DFT results

[DFT (r2SCAN)] Pd7GaAs2 (I4/mmm, No. 139): ε″ (interband, 3 eV) = 11, ε″ (interband, 5 eV) = 6.2
[DFT (r2SCAN)] La2CoCuZn (P21/m): ε″ (interband, 3 eV) = 12, ε″ (interband, 5 eV) = 5.2
[DFT (r2SCAN)] Ba2AgAu4Si3 (P-4m2): ε″ (interband, 3 eV) = 8.1, ε″ (interband, 5 eV) = 6.0
[DFT (r2SCAN)] Nb2V3Si (R-3m): ε″ (interband, 0.5 eV) = 115, ε″ (interband, 0.75 eV) = 64, ε″ (interband, 1 eV) = 36, ε″ (interband, 1.25 eV) = 38, ε″ (interband, 1.5 eV) = 33, ε″ (interband, 2 eV) = 35